Formula & Case & Method & r_min(Pd–Ir) measured from the solute [Å] & q_Bader of the Pd solute [e] & Palladium solute atomic volume from Voronoi analysis [Å^3] \\
\hline
Pd at the Σ5 (310)[001] symmetric tilt grain boundary in fcc Ir & most stable site, one solute atom per 0.94 nm² & r2SCAN & 2.75 & 0.09 & 17.2 \\